DFT results

With r2SCAN, we obtain for an O atom (of a hydroxyl; neighbours Zn at 2.04 Å (which has 4 O), In at 2.25 Å (6 O), In at 2.37 Å (6 O); H at 0.969 Å; 0.97 Å from the defect) at interstitial H (charge +1; as a hydroxyl; nearest metals Zn at 2.3 Å, Zn at 2.3 Å, In at 2.5 Å, In at 2.6 Å and In at 2.7 Å) in amorphous oxide of In and Zn in the atomic ratio 5:1 (remark: not checked against measurements; a learned potential made the glass; without the cell's charged background, about 0.2 eV higher per unit of positive charge; with the core hole its sign may differ) a ΔEB(O 1s, initial state) with respect to the pristine-film O average of 0.89 eV and an O 1s BE shift (initial state only, same atom, defective minus pristine) of 1.73 eV.

With r2SCAN, we obtain for an O atom (bonded to 3 Ga; 3.86 Å from the defect) at an O vacancy holding one H (charge -1; as H on metal; the missing O was bonded to 3 In and 1 Ga; nearest metals Ga at 1.5 Å, In at 2.4 Å, In at 2.4 Å, In at 2.5 Å and Ga at 3.6 Å) in amorphous oxide of In and Ga in the atomic ratio 1:1 (remark: not checked against measurements; a learned potential made the glass; it may ionize in a larger cell; metals trap two of the electrons, and in HSE06 such forms are almost never as stable as charge +1; without the cell's charged background, about 0.2 eV higher per unit of positive charge; with the core hole its sign may differ) a ΔEB(O 1s, initial state) with respect to the pristine-film O average of 0.21 eV and an O 1s BE shift (initial state only, same atom, defective minus pristine) of -0.14 eV.

With r2SCAN, we obtain for an O atom (bonded to 1 In and 2 Ga; 3.16 Å from the defect) at interstitial H (charge +1; as a hydroxyl; nearest metals In at 2.3 Å, In at 2.6 Å, In at 2.7 Å, In at 2.7 Å and Ga at 3.0 Å) in amorphous oxide of In and Ga in the atomic ratio 2:1 (remark: not checked against measurements; a learned potential made the glass; without the cell's charged background, about 0.2 eV higher per unit of positive charge; with the core hole its sign may differ) a ΔEB(O 1s, initial state) with respect to the pristine-film O average of 0.12 eV and an O 1s BE shift (initial state only, same atom, defective minus pristine) of 0.01 eV.

With r2SCAN, we obtain for an O atom (bonded to 3 Ga; 3.14 Å from the defect) at an O vacancy holding two H (charge +2; as one H on metal and a hydroxyl; the missing O was bonded to 3 Ga; nearest metals Ga at 1.8 Å, Ga at 1.8 Å, Ga at 2.3 Å, Ga at 2.9 Å and Ga at 3.3 Å) in amorphous Ga2O3 (remark: not checked against measurements; a learned potential made the glass; without the cell's charged background, about 0.2 eV higher per unit of positive charge; with the core hole its sign may differ) a ΔEB(O 1s, initial state) with respect to the pristine-film O average of 0.19 eV and an O 1s BE shift (initial state only, same atom, defective minus pristine) of 0.29 eV.

With r2SCAN, we obtain for an O atom (bonded to 1 In and 3 Zn; 2.75 Å from the defect) (the lower in shift of 2 such) at an O vacancy holding two H (charge 0; as two H on metals; the missing O was bonded to 4 Zn; nearest metals Zn at 1.9 Å, Zn at 1.9 Å, Zn at 2.3 Å, Zn at 2.4 Å and Zn at 3.1 Å) in amorphous In-Zn oxide (In:Zn = 1:5) (remark: not checked against measurements; a learned potential made the glass; with the core hole its sign may differ) a ΔEB(O 1s, initial state) with respect to the pristine-film O average of -0.18 eV and an O 1s BE shift (initial state only, same atom, defective minus pristine) of -0.16 eV.

With r2SCAN, we obtain for an O atom (bonded to 2 Ga and 1 Zn; 3.62 Å from the defect) at an O vacancy (charge +2; the missing O was bonded to 2 Ga and 1 Zn; nearest metals Ga at 2.1 Å, Zn at 2.1 Å, Ga at 2.5 Å, Zn at 2.8 Å and Ga at 3.1 Å) in amorphous oxide of Ga and Zn in the atomic ratio 2:1 (remark: not checked against measurements; a learned potential made the glass; includes a lasting rearrangement of the glass; without the cell's charged background, about 0.2 eV higher per unit of positive charge; with the core hole its sign may differ) a ΔEB(O 1s, initial state) with respect to the pristine-film O average of 0.25 eV and an O 1s BE shift (initial state only, same atom, defective minus pristine) of -0.25 eV.

With r2SCAN, we obtain for an O atom (neighbours Ga at 1.83 Å (which has 3 O), Ga at 1.85 Å (4 O), Ga at 1.87 Å (5 O); 2.45 Å from the defect) at interstitial H (charge -1; as H on metal; nearest metals Ga at 1.6 Å, Ga at 2.3 Å, Ga at 2.5 Å, Ga at 2.7 Å and Ga at 3.0 Å) in amorphous oxide with a metal composition of In:Ga:Zn = 2:3:1 (remark: not checked against measurements; a learned potential made the glass; usually not the lowest form at this charge; without the cell's charged background, about 0.2 eV higher per unit of positive charge; with the core hole its sign may differ) a ΔEB(O 1s, initial state) with respect to the pristine-film O average of -0.39 eV and an O 1s BE shift (initial state only, same atom, defective minus pristine) of -0.73 eV.

With r2SCAN, we obtain for an O atom (bonded to 2 In and 1 Ga; 2.59 Å from the defect) at interstitial H (charge -1; as a hydroxyl; nearest metals In at 2.5 Å, Ga at 2.7 Å, In at 2.8 Å, In at 2.8 Å and In at 3.1 Å) in amorphous In-Ga oxide (In:Ga = 3:1) (remark: not checked against measurements; a learned potential made the glass; metals trap two of the electrons, and in HSE06 such forms are almost never as stable as charge +1; without the cell's charged background, about 0.2 eV higher per unit of positive charge; with the core hole its sign may differ) a ΔEB(O 1s, initial state) with respect to the pristine-film O average of -0.28 eV and an O 1s BE shift (initial state only, same atom, defective minus pristine) of -0.21 eV.

With r2SCAN, we obtain for an O atom (bonded to 2 In and 2 Zn; 3.86 Å from the defect) at interstitial H (charge +1; as a hydroxyl; nearest metals Zn at 2.3 Å, Zn at 2.3 Å, Zn at 2.6 Å, In at 2.6 Å and In at 2.8 Å) in amorphous oxide of In and Zn in the atomic ratio 1:1 (remark: not checked against measurements; a learned potential made the glass; without the cell's charged background, about 0.2 eV higher per unit of positive charge; with the core hole its sign may differ) a ΔEB(O 1s, initial state) with respect to the pristine-film O average of 0.25 eV and an O 1s BE shift (initial state only, same atom, defective minus pristine) of 0.13 eV.

With r2SCAN, we obtain for an O atom (neighbours Ga at 1.85 Å (which has 4 O), Ga at 1.87 Å (4 O), Zn at 2.07 Å (5 O); 2.59 Å from the defect) at interstitial H (charge -1; as H on metal; nearest metals Zn at 1.7 Å, Zn at 1.7 Å, Ga at 2.6 Å, Ga at 3.0 Å and Zn at 3.4 Å) in amorphous Ga-Zn oxide (Ga:Zn = 1:1) (remark: not checked against measurements; a learned potential made the glass; the structure isn't a minimum in HSE06; usually not the lowest form at this charge; without the cell's charged background, about 0.2 eV higher per unit of positive charge; with the core hole its sign may differ) a ΔEB(O 1s, initial state) with respect to the pristine-film O average of 0.07 eV and an O 1s BE shift (initial state only, same atom, defective minus pristine) of -0.39 eV.

With r2SCAN, we obtain for an O atom (bonded to 1 In and 2 Ga; 2.71 Å from the defect) at an O vacancy holding one H (charge +1; as H on metal; the missing O was bonded to 3 Ga; nearest metals Ga at 1.6 Å, Ga at 2.8 Å, Ga at 2.9 Å, In at 3.1 Å and Ga at 3.5 Å) in amorphous oxide of In and Ga in the atomic ratio 1:2 (remark: not checked against measurements; a learned potential made the glass; without the cell's charged background, about 0.2 eV higher per unit of positive charge; with the core hole its sign may differ) a ΔEB(O 1s, initial state) with respect to the pristine-film O average of -0.07 eV and an O 1s BE shift (initial state only, same atom, defective minus pristine) of -0.23 eV.

With r2SCAN, we obtain for an O atom (bonded to 3 Ga; 2.65 Å from the defect) at interstitial H (charge -1; as H on metal; nearest metals Ga at 1.5 Å, Ga at 3.0 Å, Ga at 3.0 Å, Ga at 3.2 Å and Ga at 3.3 Å) in amorphous oxide of In and Ga in the atomic ratio 1:5 (remark: not checked against measurements; a learned potential made the glass; usually not the lowest form at this charge; without the cell's charged background, about 0.2 eV higher per unit of positive charge; with the core hole its sign may differ) a ΔEB(O 1s, initial state) with respect to the pristine-film O average of 0.13 eV and an O 1s BE shift (initial state only, same atom, defective minus pristine) of -0.19 eV.

Calculations on an O atom (bonded to 3 In and 1 Zn; 2.91 Å from the defect) at interstitial H (charge +1; as a hydroxyl; nearest metals Zn at 2.4 Å, Zn at 2.4 Å, In at 2.7 Å, In at 2.9 Å and Ga at 3.0 Å) in amorphous oxide with a metal composition of In:Ga:Zn = 3:1:1 with r2SCAN (remark: not checked against measurements; a learned potential made the glass; without the cell's charged background, about 0.2 eV higher per unit of positive charge; with the core hole its sign may differ) yield a ΔEB(O 1s, initial state) with respect to the pristine-film O average of -0.02 eV and an O 1s BE shift (initial state only, same atom, defective minus pristine) of -0.06 eV.

With r2SCAN, we obtain for an O atom (bonded to 1 In and 3 Zn; 2.70 Å from the defect) at an O vacancy holding one H (charge +1; as H on metal; the missing O was bonded to 3 In and 1 Zn; nearest metals In at 2.2 Å, In at 2.5 Å, Zn at 2.5 Å, In at 2.5 Å and In at 3.0 Å) in amorphous oxide with a metal composition of In:Ga:Zn = 1:3:6 (remark: not checked against measurements; a learned potential made the glass; without the cell's charged background, about 0.2 eV higher per unit of positive charge; with the core hole its sign may differ) a ΔEB(O 1s, initial state) with respect to the pristine-film O average of 0.60 eV and an O 1s BE shift (initial state only, same atom, defective minus pristine) of 0.32 eV.